{"compound": "tetragonal Be₂Os₂Ti", "space_group": "I4/mmm", "method": "r2SCAN", "net magnetization [μB/atom]": 0.00}
{"compound": "β′-AlTiNi₂", "method": "r2SCAN", "net magnetization [μB/atom]": 0.00}
{"compound": "hexagonal Mo₂ZrCdS₆", "space_group": "P6₃/m", "method": "r2SCAN", "net magnetization [μB/atom]": 0.00}
{"compound": "tetragonal PbPtCa₂", "space_group": "P4/mmm", "method": "r2SCAN", "net magnetization [μB/atom]": 0.00}
{"compound": "NaAlSi", "space_group": "P63/mmc", "method": "PBE", "net magnetization [μB/atom]": 0.00}
{"compound": "monoclinic KNO₂", "space_group": "P2₁/c", "method": "r2SCAN+rVV10", "net magnetization [μB/atom]": 0.00}
{"compound": "ThUAl4", "space_group": "F-43m", "method": "PBE", "net magnetization [μB/atom]": 0.00}
{"compound": "hexagonal GaAuO₂", "space_group": "P6₃/mmc", "method": "r2SCAN+rVV10", "net magnetization [μB/atom]": 0.00}